Relaxed structures from a DFT study of interstitial Fe in InAl3As4 (P-43m)

They can include metastable forms and reference structures, such as a clean host or a free molecule. Learned potentials proposed many of the starting structures, and made any amorphous part.

A periodic cell (Al18As24FeIn6, charge +2, atomic moments summing to 3.6 μB), relaxed in r2SCAN:
49
Lattice="-5.7807 -5.7807 5.7807 -5.7807 5.7807 5.7807 -5.7807 0 -11.5614" pbc="T T T"
As -7.292 1.49 -7.286
Al -8.677 -2.804 -5.77
In -5.785 0.011 -5.764
Al -8.68 2.828 -5.774
As -10.076 -4.276 -4.269
As -7.28 -1.488 -4.258
As -10.072 1.493 -4.263
Al -5.789 -2.875 -2.872
Al -11.629 -2.844 -2.86
Al -8.654 0.022 -2.888
Al -2.922 0.012 -2.88
Al -11.52 2.933 -2.909
Al -5.733 2.871 -2.843
As -7.281 -4.26 -1.488
As -15.846 -1.483 -1.492
As -10.025 -1.53 -1.538
As -4.293 -1.486 -1.493
As -13.074 1.513 -1.486
As -7.293 1.534 -1.501
As -10.064 4.278 -1.472
Al -8.659 -2.883 0.019
Fe -14.458 0.009 0.022
In -11.413 0.004 -0.005
In -5.791 0.019 0.006
In -0.163 -0.005 0.01
Al -8.658 2.906 0.018
As -10.064 -4.259 1.497
As -13.074 -1.487 1.496
As -7.29 -1.484 1.509
As -10.041 1.537 1.534
As -4.293 1.53 1.523
As -7.3 4.312 1.519
As -1.557 -1.529 1.551
Al -5.8 -2.875 2.891
Al -8.664 0.009 2.899
Al -2.93 0.016 2.905
Al -5.853 2.868 2.866
Al -14.465 0.019 2.971
As -7.326 -4.243 4.27
As -10.06 -1.474 4.283
As -4.302 -1.495 4.28
As -7.305 1.519 4.303
Al -8.705 -2.876 5.79
In -11.569 0.004 5.79
In -5.796 0.012 5.774
Al -8.708 2.897 5.781
As -7.299 -1.493 7.27
As -10.084 1.524 7.29
Al -8.686 0.018 8.612

A periodic cell (Al18As24FeIn6, charge +4, atomic moments summing to 2.3 μB), relaxed in r2SCAN with forces of up to 0.17 eV/Å left:
49
Lattice="-5.7807 -5.7807 5.7807 -5.7807 5.7807 5.7807 -5.7807 0 -11.5614" pbc="T T T"
As -7.298 -1.484 -10.003
As -7.36 1.491 -7.242
Al -8.698 -2.874 -5.9
In -5.683 0.094 -5.879
Al -8.727 2.892 -5.755
As -10.087 -4.243 -4.256
As -7.266 -1.526 -4.288
As -10.092 1.494 -4.274
Al -11.741 -2.879 -2.888
Fe -8.679 -2.853 -2.88
Al -2.885 0.018 -2.865
Al -8.685 0.072 -2.877
Al -11.564 2.892 -2.902
Al -5.81 2.895 -2.855
As -7.288 -4.243 -1.491
As -15.828 -1.489 -1.497
As -10.11 -1.528 -1.47
As -4.248 -1.47 -1.464
As -13.067 1.503 -1.533
As -7.283 1.498 -1.481
As -10.066 4.234 -1.485
In -5.772 0.012 0.026
Al -8.645 2.89 0.009
Al -8.673 -2.872 0.142
In -11.678 0.088 0.108
As -13.084 -1.54 1.511
As -7.271 -1.468 1.532
As -10.016 1.489 1.494
As -4.294 1.535 1.514
As -7.319 4.303 1.513
As -10.09 -4.278 1.56
Al -5.798 -2.873 2.903
Al -14.462 -0.091 2.905
Al -8.653 0.014 2.919
Al -2.938 0.018 2.885
Al -11.416 2.903 2.914
Al -5.8 2.898 2.898
As -10.067 -1.492 4.246
As -7.315 -4.218 4.278
As -4.316 -1.471 4.269
As -7.296 1.53 4.29
In -5.93 5.689 5.662
Al -8.713 -2.877 5.792
In -5.815 0.011 5.771
Al -8.652 2.905 5.795
In -11.425 -0.091 5.915
As -7.339 -1.469 7.267
As -10.054 1.571 7.31
Al -8.702 0.016 8.665

A periodic cell (Al18As24FeIn6, charge +4, atomic moments summing to 3.6 μB), relaxed in r2SCAN:
49
Lattice="-5.7807 -5.7807 5.7807 -5.7807 5.7807 5.7807 -5.7807 0 -11.5614" pbc="T T T"
As -7.309 -1.488 -10.023
As -7.35 1.503 -7.269
Al -8.697 -2.883 -5.877
In -5.71 0.095 -5.863
Al -8.706 2.904 -5.776
As -10.088 -4.28 -4.276
As -7.279 -1.482 -4.282
As -10.088 1.534 -4.282
Al -11.697 -2.881 -2.892
Fe -8.683 -2.872 -2.881
Al -2.893 0.006 -2.868
Al -8.686 0.097 -2.878
Al -11.582 2.901 -2.897
Al -5.791 2.902 -2.862
As -7.285 -4.279 -1.479
As -10.09 -1.486 -1.475
As -4.265 -1.472 -1.469
As -13.072 1.507 -1.527
As -7.282 1.534 -1.473
As -10.081 4.245 -1.479
In -5.779 -0.002 0.022
Al -8.662 2.905 0.021
Al -8.673 -2.882 0.123
In -11.656 0.096 0.099
As -13.069 -1.53 1.501
As -7.275 -1.473 1.531
As -10.02 1.504 1.514
As -4.295 1.534 1.519
As -7.312 4.297 1.528
As -10.082 -4.275 1.551
Al -5.797 -2.887 2.904
Al -14.466 -0.106 2.903
Al -8.657 0.001 2.922
Al -2.932 0.001 2.883
Al -11.456 2.899 2.914
Al -5.797 2.897 2.902
As -7.316 -4.23 4.281
As -10.058 -1.493 4.264
As -4.312 -1.477 4.273
As -7.298 1.535 4.29
In -5.909 5.689 5.68
Al -8.7 -2.884 5.797
In -5.806 -0.002 5.777
Al -8.672 2.897 5.794
In -11.455 -0.09 5.898
As -7.323 -1.469 7.272
As -10.057 1.551 7.309
Al -8.696 0.005 8.672
As -10.055 -1.49 10.055

A periodic cell (Al18As24FeIn6, atomic moments summing to 2.1 μB), relaxed in r2SCAN:
49
Lattice="-5.7807 -5.7807 5.7807 -5.7807 5.7807 5.7807 -5.7807 0 -11.5614" pbc="T T T"
As -10.016 -1.55 -7.272
As -7.305 1.494 -7.282
In -5.679 0.015 -5.89
In -11.53 -0.036 -5.797
Al -8.663 2.87 -5.77
Al -8.612 -2.951 -5.748
As -10.219 -4.308 -4.319
As -7.246 -1.36 -4.316
As -10.077 1.512 -4.286
Fe -8.324 -3.265 -3.269
Al -11.624 -2.894 -2.903
Al -2.901 -0.012 -2.893
Al -8.657 0.061 -2.903
Al -11.562 2.9 -2.908
Al -5.796 2.871 -2.893
As -9.991 -1.566 -1.563
As -9.987 4.273 -1.578
As -15.793 -1.545 -1.545
As -4.286 -1.55 -1.547
As -13.036 1.491 -1.522
As -7.276 1.509 -1.476
As -7.254 -4.304 -1.353
In -11.525 -0.025 -0.033
In -5.76 -0.04 -0.029
Al -8.662 2.901 -0.002
Al -8.653 -2.891 0.072
As -10.07 -4.285 1.516
As -13.035 -1.522 1.474
As -7.265 -1.484 1.532
As -10.04 1.492 1.483
As -4.277 1.478 1.488
As -7.28 4.269 1.514
Al -14.378 0.047 2.812
Al -11.606 2.831 2.834
Al -5.775 -2.897 2.904
Al -8.651 0.02 2.892
Al -2.898 -0.016 2.889
Al -5.777 2.86 2.876
As -10.023 -1.54 4.24
As -7.29 -4.293 4.268
As -7.267 1.494 4.293
In -5.809 5.675 5.687
Al -8.66 -2.915 5.783
In -11.477 -0.091 5.805
Al -8.683 2.878 5.769
As -7.303 -1.489 7.268
As -10.061 1.505 7.289
As -7.303 4.266 7.274
Al -8.661 0.018 8.657

A periodic cell (Al18As24FeIn6, atomic moments summing to 3.2 μB), relaxed in r2SCAN:
49
Lattice="-5.7807 -5.7807 5.7807 -5.7807 5.7807 5.7807 -5.7807 0 -11.5614" pbc="T T T"
As -7.287 1.506 -7.279
Al -8.66 -2.826 -5.791
In -11.564 -0.009 -5.774
In -5.769 0.005 -5.79
Al -8.673 2.911 -5.797
As -10.054 -4.242 -4.303
As -7.267 -1.488 -4.278
As -10.046 1.503 -4.292
Al -11.605 -2.856 -2.872
Al -5.77 -2.884 -2.888
Al -14.475 -0.003 -2.863
Al -8.668 0.001 -2.904
Al -2.883 0.001 -2.886
Al -11.513 2.935 -2.93
Al -5.716 2.82 -2.848
As -7.27 -4.261 -1.503
As -10.042 -1.523 -1.523
As -4.266 -1.509 -1.505
As -13.034 1.522 -1.518
As -7.292 1.501 -1.502
As -10.04 4.299 -1.52
Al -8.652 -2.891 0.003
Fe -14.468 -0.047 0.026
In -11.484 0 -0.006
In -5.779 -0.001 -0.015
Al -8.665 2.899 -0.009
As -10.027 -4.289 1.494
As -13.028 -1.529 1.545
As -7.287 -1.494 1.501
As -1.517 -1.505 1.517
As -10.042 1.527 1.512
As -4.281 1.495 1.488
As -7.292 4.277 1.491
Al -5.86 2.808 2.828
Al -5.793 -2.884 2.883
Al -14.42 0.002 2.896
Al -8.677 0.002 2.89
Al -2.896 0.012 2.895
As -4.334 4.212 4.221
As -7.301 -4.252 4.271
As -10.05 -1.509 4.282
As -4.281 -1.491 4.262
As -7.313 1.486 4.294
In -5.845 5.746 5.745
Al -8.68 -2.884 5.789
In -11.555 0.003 5.779
Al -8.687 2.882 5.79
As -7.305 -1.484 7.299
As -10.07 1.507 7.302

A periodic cell (Al18As24FeIn6, charge -2, atomic moments summing to 1.9 μB), relaxed in r2SCAN with forces of up to 0.13 eV/Å left:
49
Lattice="-5.7807 -5.7807 5.7807 -5.7807 5.7807 5.7807 -5.7807 0 -11.5614" pbc="T T T"
As -10.022 -1.539 -7.295
As -7.279 1.458 -7.329
Al -8.536 -2.957 -5.857
In -11.528 -0.035 -5.785
In -5.747 -0.018 -5.824
Al -8.644 2.783 -5.808
As -7.319 -1.357 -4.266
As -10.052 1.481 -4.29
As -10.162 -4.233 -4.215
Fe -7.973 -3.626 -3.619
Al -11.535 2.888 -2.957
Al -2.86 -0.035 -2.909
Al -5.752 2.772 -2.909
Al -11.566 -2.807 -2.815
Al -8.755 -0.013 -2.795
As -13.037 1.474 -1.709
As -15.785 -1.531 -1.521
As -4.281 -1.524 -1.535
As -7.268 1.482 -1.483
As -10.027 4.242 -1.537
As -7.363 -4.269 -1.392
As -10.223 -1.358 -1.339
Al -8.754 -2.814 -0.003
In -17.287 -0.004 -0.029
In -5.772 -0.033 -0.005
Al -8.62 2.889 -0.011
In -12.226 0.646 0.65
As -10.018 -4.329 1.494
As -13.017 -1.721 1.467
As -7.254 -1.528 1.516
As -9.889 1.497 1.508
As -4.261 1.484 1.485
As -7.226 4.277 1.49
Al -14.351 -0.11 2.806
Al -11.538 2.832 2.796
Al -5.753 -2.903 2.874
Al -8.601 -0.018 2.888
Al -2.876 -0.034 2.858
Al -5.751 2.878 2.883
As -10.035 -1.542 4.227
As -7.26 -4.301 4.252
As -7.244 1.491 4.287
Al -8.657 -2.921 5.749
In -11.532 -0.014 5.716
Al -8.661 2.894 5.748
As -7.3 -1.529 7.236
As -10.055 1.498 7.236
As -7.266 4.282 7.228
Al -8.669 -0.024 8.584

A periodic cell (Al18As24FeIn6, charge -4), relaxed in r2SCAN:
49
Lattice="-5.7807 -5.7807 5.7807 -5.7807 5.7807 5.7807 -5.7807 0 -11.5614" pbc="T T T"
Al -8.618 0.063 -8.633
As -7.374 1.693 -7.205
In -5.801 0.067 -5.879
Al -8.661 -2.806 -5.793
Al -8.669 3.726 -5.798
In -11.537 0.059 -5.69
As -9.972 1.692 -4.366
As -7.259 -1.432 -4.283
As -10.074 -4.048 -4.242
As -13.108 -1.39 -4.141
Al -2.792 -0.062 -2.861
Al -8.726 0.062 -2.94
Al -11.524 2.968 -2.948
Al -11.597 -2.819 -2.841
Al -5.539 2.623 -2.666
Al -14.555 -0.117 -2.426
As -13.032 1.709 -1.551
As -10.015 4.395 -1.646
As -4.243 -1.591 -1.536
As -10.09 -1.425 -1.456
As -7.285 1.4 -1.426
Al -8.666 -2.923 -0.063
In -17.023 -0.117 -0.072
Al -8.781 2.893 -0.11
In -5.778 -0.157 -0.009
Fe -14.45 0.456 0.002
In -11.861 -0.117 0.066
As -1.464 -1.419 1.448
As -10.129 1.447 1.417
As -4.279 1.4 1.418
As -7.36 4.206 1.387
As -9.938 -4.393 1.501
As -7.31 -1.584 1.53
As -12.763 -1.852 1.806
Al -14.346 -0.097 2.447
Al -6.033 2.611 2.655
Al -11.572 2.854 2.845
Al -5.769 -2.93 2.931
Al -8.77 -0.064 2.858
As -4.596 3.918 3.962
As -13.091 1.435 4.179
As -4.295 -1.434 4.271
As -7.408 1.381 4.277
As -7.21 -4.339 4.363
As -9.983 -1.577 4.387
In -11.556 0.018 5.781
Al -8.673 2.855 5.846
Al -8.561 -2.891 5.884
As -10.027 1.433 7.387

A periodic cell (Al18As24FeIn6, charge -4, atomic moments summing to 1.6 μB), relaxed in r2SCAN with forces of up to 0.20 eV/Å left:
49
Lattice="-5.7807 -5.7807 5.7807 -5.7807 5.7807 5.7807 -5.7807 0 -11.5614" pbc="T T T"
As -7.21 -1.414 -10.115
Al -8.616 0.064 -8.654
As -7.372 1.68 -7.215
In -5.779 0.068 -5.894
Al -8.674 -2.752 -5.787
Al -8.676 3.698 -5.786
In -11.56 0.064 -5.681
As -9.975 1.677 -4.351
As -7.247 -1.41 -4.281
As -10.041 -4.066 -4.213
As -13.15 -1.357 -4.124
Al -11.628 -2.812 -2.866
Al -2.785 -0.075 -2.868
Al -8.721 0.063 -2.916
Al -11.497 2.966 -2.92
Al -5.532 2.569 -2.667
Al -14.67 -0.089 -2.431
As -9.972 4.417 -1.661
As -7.299 -4.328 -1.597
As -13.075 1.702 -1.564
As -4.236 -1.599 -1.542
As -10.122 -1.417 -1.454
As -7.282 1.388 -1.398
In -17.033 -0.081 -0.166
Al -8.678 -2.914 -0.071
Al -8.764 2.912 -0.11
In -5.775 -0.186 -0.01
Fe -14.455 0.461 0.002
In -11.852 -0.076 0.15
As -4.274 1.384 1.392
As -10.094 1.469 1.428
As -7.333 4.197 1.4
As -9.918 -4.407 1.494
As -7.317 -1.59 1.531
As -12.734 -1.912 1.793
Al -14.243 -0.084 2.443
Al -6.032 2.56 2.653
Al -11.568 2.857 2.836
Al -5.777 -2.927 2.938
Al -8.775 -0.076 2.863
As -4.607 3.85 3.972
As -4.309 -1.413 4.267
As -7.426 1.373 4.283
As -7.247 -4.314 4.352
As -10.005 -1.588 4.374
In -11.556 0.02 5.777
Al -8.574 -2.87 5.888
Al -8.659 2.866 5.852
As -10.039 1.454 7.379

A periodic cell (Al18As24FeIn6, charge -3, atomic moments summing to 1.1 μB), relaxed in r2SCAN with forces of up to 0.12 eV/Å left:
49
Lattice="-5.7807 -5.7807 5.7807 -5.7807 5.7807 5.7807 -5.7807 0 -11.5614" pbc="T T T"
As -9.992 -1.554 -7.293
As -7.254 1.443 -7.337
Al -8.545 -3.009 -5.829
In -11.509 -0.061 -5.785
In -5.777 -0.079 -5.791
Al -8.627 2.767 -5.821
As -10.147 -4.211 -4.281
As -10.053 1.482 -4.299
As -7.352 -1.405 -4.238
Fe -7.878 -3.688 -3.65
Al -11.533 2.891 -2.965
Al -2.853 -0.034 -2.923
Al -5.748 2.764 -2.938
Al -11.541 -2.828 -2.84
Al -8.752 -0.012 -2.809
As -13.03 1.462 -1.728
As -4.267 -1.541 -1.566
As -10.013 4.26 -1.555
As -15.776 -1.544 -1.531
As -7.251 1.475 -1.497
As -7.319 -4.25 -1.405
As -10.219 -1.365 -1.351
Al -8.739 -2.834 -0.028
In -5.764 -0.06 -0.027
In -17.268 -0.016 -0.02
Al -8.593 2.898 -0.034
In -12.176 0.627 0.627
As -10.016 -4.341 1.47
As -13.029 -1.725 1.463
As -7.236 -1.554 1.508
As -9.826 1.482 1.485
As -4.262 1.471 1.471
As -7.206 4.276 1.485
Al -14.361 -0.053 2.781
Al -11.512 2.778 2.781
Al -5.734 -2.915 2.877
Al -8.568 -0.032 2.876
Al -2.869 -0.038 2.854
Al -5.747 2.865 2.879
As -7.252 -4.313 4.246
As -10.029 -1.551 4.207
As -7.228 1.474 4.293
Al -8.656 -2.932 5.732
In -11.534 -0.013 5.686
Al -8.663 2.881 5.739
As -7.299 -1.548 7.228
As -10.053 1.483 7.228
As -7.276 4.269 7.217
Al -8.66 -0.031 8.571

A periodic cell (Al18As24FeIn6, charge -1, atomic moments summing to 1.7 μB), relaxed in r2SCAN:
49
Lattice="-5.7807 -5.7807 5.7807 -5.7807 5.7807 5.7807 -5.7807 0 -11.5614" pbc="T T T"
As -10.003 -1.563 -7.254
As -7.31 1.485 -7.28
In -5.669 0 -5.904
In -11.521 -0.031 -5.799
Al -8.668 2.86 -5.771
Al -8.577 -2.953 -5.704
As -10.205 -4.304 -4.275
As -7.238 -1.34 -4.333
As -10.077 1.511 -4.275
Fe -8.313 -3.239 -3.265
Al -11.63 -2.894 -2.904
Al -8.65 0.031 -2.907
Al -2.91 -0.02 -2.893
Al -11.562 2.903 -2.896
Al -5.798 2.863 -2.895
As -9.99 -1.585 -1.569
As -4.302 -1.564 -1.556
As -9.966 4.278 -1.6
As -15.801 -1.536 -1.538
As -13.037 1.483 -1.521
As -7.286 1.508 -1.477
As -7.301 -4.315 -1.353
In -11.516 -0.041 -0.038
In -5.761 -0.036 -0.036
Al -8.674 2.904 -0.003
Al -8.656 -2.888 0.076
As -10.07 -4.291 1.52
As -13.026 -1.546 1.458
As -7.26 -1.479 1.534
As -10.047 1.492 1.489
As -4.275 1.478 1.492
As -7.279 4.271 1.509
Al -14.341 0.059 2.78
Al -11.661 2.83 2.817
Al -5.771 -2.89 2.911
Al -8.655 0.02 2.886
Al -2.899 -0.024 2.899
Al -5.778 2.866 2.877
As -10.031 -1.535 4.242
As -7.295 -4.293 4.261
As -7.269 1.496 4.29
In -5.791 5.71 5.713
Al -8.664 -2.914 5.778
In -11.494 -0.064 5.792
Al -8.683 2.886 5.767
As -7.305 -1.484 7.257
As -10.055 1.512 7.293
As -7.297 4.271 7.274
Al -8.657 0.017 8.655

A periodic cell (Al18As24FeIn6, charge -1, atomic moments summing to 2.4 μB), relaxed in r2SCAN:
49
Lattice="-5.7807 -5.7807 5.7807 -5.7807 5.7807 5.7807 -5.7807 0 -11.5614" pbc="T T T"
As -10.012 -1.552 -7.262
As -7.306 1.494 -7.288
In -5.671 0.037 -5.897
In -11.535 -0.038 -5.803
Al -8.655 2.864 -5.766
Al -8.6 -2.961 -5.725
As -10.223 -4.32 -4.319
As -7.243 -1.34 -4.32
As -10.083 1.519 -4.286
Fe -8.317 -3.259 -3.261
Al -11.612 -2.903 -2.905
Al -2.899 -0.018 -2.883
Al -8.653 0.081 -2.907
Al -11.566 2.896 -2.898
Al -5.799 2.868 -2.902
As -9.981 -1.567 -1.575
As -4.299 -1.553 -1.553
As -9.984 4.273 -1.582
As -13.051 1.492 -1.52
As -7.278 1.519 -1.472
As -7.25 -4.316 -1.347
In -11.513 -0.003 -0.046
In -5.758 -0.043 -0.029
Al -8.675 2.896 0
Al -8.649 -2.896 0.059
As -10.063 -4.279 1.516
As -13.026 -1.518 1.463
As -7.263 -1.483 1.533
As -1.534 -1.519 1.498
As -10.041 1.491 1.498
As -4.28 1.481 1.486
As -7.289 4.264 1.523
Al -14.37 0.057 2.803
Al -11.625 2.82 2.819
Al -5.772 -2.887 2.906
Al -8.645 0.011 2.9
Al -2.909 -0.021 2.887
Al -5.779 2.872 2.878
As -10.017 -1.545 4.243
As -4.234 4.233 4.235
As -7.288 -4.297 4.268
As -7.27 1.498 4.294
In -5.818 5.658 5.684
Al -8.654 -2.906 5.786
In -11.474 -0.113 5.817
Al -8.691 2.892 5.766
As -7.299 -1.485 7.27
As -10.062 1.5 7.286
Al -8.671 0.009 8.651

A periodic cell (Al18As24FeIn6, charge +1, atomic moments summing to 2.8 μB), relaxed in r2SCAN with forces of up to 0.16 eV/Å left:
49
Lattice="-5.7807 -5.7807 5.7807 -5.7807 5.7807 5.7807 -5.7807 0 -11.5614" pbc="T T T"
As -7.324 1.502 -7.274
In -5.658 0.084 -5.881
Al -8.69 -2.875 -5.795
Al -8.699 2.884 -5.768
As -7.268 -1.351 -4.385
As -10.105 -4.271 -4.258
As -10.109 1.522 -4.278
Fe -8.335 -2.919 -2.968
Al -11.646 -2.885 -2.894
Al -2.892 -0.002 -2.883
Al -8.693 0.066 -2.908
Al -11.609 2.888 -2.893
Al -5.812 2.889 -2.879
As -10.061 -1.526 -1.527
As -4.286 -1.51 -1.513
As -13.086 1.502 -1.489
As -7.293 1.502 -1.487
As -10.058 4.231 -1.527
Al -8.668 -2.898 0.038
In -11.582 0.013 0.013
In -5.772 -0.004 -0.003
Al -8.668 2.889 0.008
As -10.06 -4.259 1.537
As -13.073 -1.517 1.491
As -7.286 -1.49 1.499
As -1.53 -1.494 1.513
As -10.064 1.504 1.5
As -4.291 1.506 1.51
As -7.295 4.276 1.513
Al -5.809 -2.89 2.891
Al -14.453 -0.046 2.895
Al -8.673 0.006 2.887
Al -2.92 -0.001 2.895
Al -11.563 2.88 2.888
Al -5.801 2.877 2.896
As -7.293 -4.277 4.287
As -10.039 -1.533 4.25
As -4.305 -1.507 4.269
As -7.299 1.5 4.283
As -4.277 4.262 4.268
As -13.044 1.379 4.387
In -5.811 5.732 5.744
Al -8.68 -2.904 5.79
In -5.797 -0.007 5.775
Al -8.677 2.894 5.773
In -11.433 -0.089 5.867
As -7.321 -1.485 7.278
As -10.045 1.534 7.311
Al -8.684 0.007 8.684

A periodic cell (Al18As24FeIn6, charge +3, atomic moments summing to 4.2 μB), relaxed in r2SCAN:
49
Lattice="-5.7807 -5.7807 5.7807 -5.7807 5.7807 5.7807 -5.7807 0 -11.5614" pbc="T T T"
As -7.298 -1.504 -10.036
As -7.337 1.489 -7.273
Al -8.685 -2.888 -5.891
In -5.693 0.09 -5.873
Al -8.702 2.89 -5.78
As -10.076 -4.296 -4.288
As -7.268 -1.494 -4.295
As -10.085 1.504 -4.298
Al -11.687 -2.89 -2.9
Fe -8.668 -2.884 -2.893
Al -2.876 -0.002 -2.876
Al -8.675 0.104 -2.89
Al -11.565 2.89 -2.914
Al -5.785 2.891 -2.866
As -7.272 -4.296 -1.489
As -10.079 -1.501 -1.488
As -4.253 -1.489 -1.481
As -13.061 1.494 -1.542
As -7.264 1.503 -1.481
As -10.069 4.231 -1.491
In -5.761 0 0.013
Al -8.643 2.89 0.002
Al -8.663 -2.888 0.112
In -11.648 0.089 0.084
As -10.07 -4.288 1.544
As -13.058 -1.545 1.491
As -7.261 -1.486 1.519
As -10.012 1.49 1.495
As -4.282 1.511 1.505
As -7.3 4.279 1.514
Al -5.784 -2.898 2.89
Al -14.455 -0.106 2.891
Al -8.646 -0.001 2.909
Al -2.918 -0.002 2.871
Al -11.444 2.892 2.899
Al -5.785 2.88 2.888
As -7.297 -4.248 4.273
As -10.043 -1.509 4.252
As -4.301 -1.49 4.259
As -7.283 1.512 4.276
In -5.888 5.681 5.674
Al -8.69 -2.899 5.788
In -5.799 0 5.761
Al -8.654 2.883 5.776
In -11.449 -0.098 5.881
As -7.309 -1.485 7.259
As -10.047 1.534 7.291
Al -8.688 -0.003 8.656
As -10.043 -1.508 10.043

A periodic cell (Al18As24FeIn6, charge +2, atomic moments summing to 3.5 μB), relaxed in r2SCAN with forces of up to 0.14 eV/Å left:
49
Lattice="-5.7807 -5.7807 5.7807 -5.7807 5.7807 5.7807 -5.7807 0 -11.5614" pbc="T T T"
As -7.271 -1.489 -10.023
Al -8.663 0.019 -8.664
As -10.049 -1.478 -7.283
As -7.287 1.518 -7.267
Al -8.649 -2.854 -5.833
In -11.548 0.018 -5.781
In -5.671 0.1 -5.837
Al -8.661 2.909 -5.768
As -10.058 -4.298 -4.286
As -13.054 -1.472 -4.28
As -7.22 -1.445 -4.301
As -10.053 1.53 -4.284
Al -11.612 -2.86 -2.88
Fe -8.649 -2.873 -2.875
Al -14.432 0.018 -2.885
Al -2.854 0.015 -2.868
Al -8.645 0.105 -2.889
Al -11.54 2.906 -2.89
As -7.213 -4.299 -1.451
As -15.794 -1.496 -1.508
As -4.236 -1.478 -1.48
As -10.062 -1.447 -1.463
As -13.041 1.521 -1.509
As -7.239 1.52 -1.471
As -10.037 4.257 -1.479
In -5.732 0.016 0.025
Al -8.62 2.906 0.018
Al -8.63 -2.877 0.074
In -11.599 0.106 0.098
As -10.029 -4.255 1.549
As -13.032 -1.514 1.512
As -7.245 -1.473 1.518
As -9.996 1.528 1.524
As -4.25 1.529 1.521
As -7.265 4.293 1.528
Al -11.536 -2.874 2.923
Al -5.758 -2.872 2.898
Al -14.421 -0.064 2.918
Al -8.624 0.018 2.912
Al -11.477 2.918 2.909
Al -5.758 2.895 2.905
As -7.263 -4.239 4.285
As -10.01 -1.497 4.27
As -7.259 1.526 4.293
In -5.84 5.706 5.703
Al -8.652 -2.88 5.8
Al -8.635 2.907 5.788
In -11.434 -0.069 5.875
As -10.019 1.545 7.305

A periodic cell (Al18As24FeIn6, charge +1, atomic moments summing to 2.8 μB), relaxed in r2SCAN:
49
Lattice="-5.7807 -5.7807 5.7807 -5.7807 5.7807 5.7807 -5.7807 0 -11.5614" pbc="T T T"
As -7.332 1.494 -7.296
In -11.554 -5.756 -5.765
Al -8.702 -2.879 -5.847
In -5.701 0.104 -5.839
Al -8.699 2.892 -5.801
As -7.269 -1.455 -4.421
As -10.092 1.524 -4.293
As -10.032 -4.218 -4.228
Al -11.658 -2.88 -2.904
Al -2.882 -0.001 -2.869
Al -8.711 0.058 -2.905
Al -11.595 2.892 -2.895
Al -5.821 2.902 -2.878
Fe -8.238 -2.432 -2.447
As -10.225 -1.467 -1.468
As -4.286 -1.485 -1.487
As -13.089 1.498 -1.522
As -7.304 1.503 -1.495
As -10.083 4.255 -1.507
In -5.787 0.021 0.016
Al -8.67 2.91 -0.004
Al -8.703 -2.879 0.051
In -11.627 0.105 0.097
As -13.092 -1.52 1.489
As -7.3 -1.485 1.503
As -1.508 -1.479 1.508
As -10.031 1.53 1.525
As -4.292 1.526 1.513
As -7.296 4.287 1.511
As -10.06 -4.259 1.554
Al -5.816 -2.881 2.889
Al -14.474 -0.05 2.888
Al -8.673 0.005 2.909
Al -2.925 -0.006 2.879
Al -11.527 2.909 2.895
Al -5.803 2.896 2.904
As -7.29 -4.267 4.289
As -10.076 -1.504 4.264
As -4.318 -1.495 4.254
As -13.052 1.379 4.322
As -7.298 1.512 4.288
As -4.295 4.291 4.28
Al -8.7 -2.891 5.768
In -5.799 0 5.778
Al -8.663 2.912 5.779
In -11.466 -0.029 5.878
As -7.33 -1.493 7.255
As -10.035 1.552 7.316
Al -8.687 -0.009 8.671

A periodic cell (Al18As24FeIn6, atomic moments summing to 2.1 μB), relaxed in r2SCAN:
49
Lattice="-5.7807 -5.7807 5.7807 -5.7807 5.7807 5.7807 -5.7807 0 -11.5614" pbc="T T T"
As -7.289 1.531 -7.305
Al -8.668 -2.871 -5.795
In -5.791 0.026 -5.796
Al -8.666 2.912 -5.792
As -10.059 -4.256 -4.298
As -7.29 -1.479 -4.29
As -10.06 1.527 -4.296
Al -11.563 -2.871 -2.913
Al -5.792 -2.869 -2.906
Al -8.678 0.021 -2.901
Al -2.888 0.04 -2.912
Al -11.565 2.909 -2.913
As -7.289 -4.255 -1.517
As -15.82 -1.473 -1.518
As -10.057 -1.491 -1.526
As -4.256 -1.494 -1.544
As -13.059 1.527 -1.516
As -7.3 1.532 -1.51
As -10.07 4.314 -1.533
In -5.739 -0.027 -0.055
Al -8.677 -2.869 -0.02
In -11.55 0.011 -0.018
Al -8.702 2.943 -0.033
As -10.067 -4.249 1.487
As -13.067 -1.482 1.493
As -7.294 -1.49 1.494
As -1.502 -1.481 1.484
As -10.068 1.533 1.495
As -4.272 1.534 1.491
Fe -7.324 1.564 1.491
As -7.292 4.312 1.493
Al -11.568 -2.87 2.881
Al -5.772 -2.869 2.871
Al -14.45 0.029 2.869
Al -8.69 0.007 2.888
Al -2.89 0.02 2.871
Al -5.759 2.934 2.888
As -7.282 -4.248 4.261
As -10.059 -1.491 4.264
As -4.264 -1.491 4.252
As -7.283 1.531 4.258
In -5.77 0.011 5.747
In -5.781 -5.761 5.757
Al -8.666 -2.864 5.764
In -11.558 0.017 5.76
Al -8.667 2.912 5.764
As -7.281 -1.478 7.266
As -10.052 1.526 7.265
Al -8.66 0.03 8.651
